First-principles data

Calculations on the (201) tetragonal LaPt2Ge2 surface (P4/nmm) with DFT-r2SCAN yield a work function of 3.74 eV. With DFT-r2SCAN, we obtain for the (10-11) surface of AlB2-type MgB2 (P6/mmm) a work function of 3.55 eV. With DFT-r2SCAN, we obtain for the (100) orthorhombic BaNiGe surface (Pnma) (NSP calculation) a work function of 2.71 eV. Calculations on the (211) cubic Nb3P4S3 surface (Im-3m) with DFT-r2SCAN yield a work function of 5.19 eV. With r²SCAN+rVV10, we obtain for the (100) cubic FeTe2 surface (Pa-3) a work function of 4.66 eV. With DFT-r2SCAN, we obtain for the (112) orthorhombic MoCoP surface (Pnma) a work function of 4.60 eV. Calculations on the (10-10) hexagonal AcNiAl surface (P-62m) (NSP calculation) with DFT-r2SCAN yield a work function of 2.35 eV. With r²SCAN+rVV10, we obtain for the (001) tetragonal NaNiP surface (P4/nmm) (NSP calculation) a work function of 2.00 eV.